DFT results

a-InGaZnO4 at a low density of 4.75 g/cm³, O atom (bonded to 2 In and 1 Ga; to 3 In and 1 Ga without the defect; 3.15 Å from the defect) at an O vacancy holding two H (charge 0; as two H on metals; the missing O was bonded to 2 In, 1 Ga and 1 Zn; nearest metals Zn at 2.0 Å, Ga at 2.4 Å, In at 2.5 Å, In at 2.5 Å and Ga at 3.3 Å) by HSE06 on r²SCAN geometries (remark: such values missed their lab check; a learned potential made the glass) -> C_Q(¹⁷O) 1.92 MHz